Calculated properties

Q: What does r2SCAN+SOC give for the (110) face of Ba₂SrMg [#99] (6.0 Å thick layer)?
A: The work function φ is 2.40 eV.

Q: What does LDA give for the (11-20) surface of In3Cu2Co2Sb3 [P3m1] (6.2 Å film)?
A: The work function φ is 4.40 eV.